Computed values

Compound  Space group  Method  Remark  Formation energy [eV per atom]
Ag5Cu4  P31m  optB88-vdW  doubtful: it includes the strain energy of another functional's geometry  0.1
HgZnSTe  P-4m2  SevenNet-0 (machine-learned potential)  -  -0.4
Cs2SrSn2Se4  C2/m  LDA  doubtful: it includes the strain energy of another functional's geometry  -1.1
La4Hf2TiO12  R-3  MACE-MPA-0 (machine-learned potential)  -  -3.6
MnCu3Al4  P4/mmm  SevenNet-l3i5 (machine-learned potential)  -  -0.2
La2YIrO7  Ama2  r2SCAN+rVV10  doubtful: it includes the strain energy of another functional's geometry  -2.9
Sc6Pd2Ga3Sn  I4mm  r²SCAN  -  -0.7
ZrTi2AgN  P4/mmm  HSE06  -  -0.8
BaGe7As12  R-3  r²SCAN  -  -0.2
MgSc2Pd3  P-3m1  vdW-DF3-opt1  doubtful: it includes the strain energy of another functional's geometry  -0.9
HfNbMnCo  F-43m  PBEsol  -  -0.2
ZnCd7S8  Cm  PBEsol  -  -0.6
Ta2MoWIr6Co6  Imm2  MACE-MPA-0 (machine-learned potential)  -  -0.3
CoRh2S4  Fd-3m  HSE06  doubtful: it includes the strain energy of another functional's geometry  -0.5
CaRuPb2O6  P21/c  mBEEF  doubtful: it includes the strain energy of another functional's geometry  -1.6
Sc2HfRu3  P4/mmm  PBEsol  -  -0.6
Ga5PAs4  Imm2  SevenNet-0 (machine-learned potential)  -  -0.4
Hf2IrPd  Cmcm  PET-OMat-S (machine-learned potential)  -  -0.8
Mg2Ni10As3P  C2  PBEsol  -  -0.3
SrCa3Ag4  P4/mmm  r²SCAN  -  -0.3
V8Pt  I4/mmm  GAM  doubtful: it includes the strain energy of another functional's geometry  -0.2
Cs2Rb2Cd4SbAs3  I4mm  r²SCAN  -  -0.5
NbV2C  Cmcm  r2SCAN+D3(BJ)-ATM  -  -0.5
Y3Si2  P4/mbm  WC  -  -0.8